Computed values

We ran GGA-PBEsol on ordered Hf₀.₅Zr₀.₅N in No. 187 (remark: doubtful) and found that its mean Fermi velocity is 5.832 10⁵ m/s.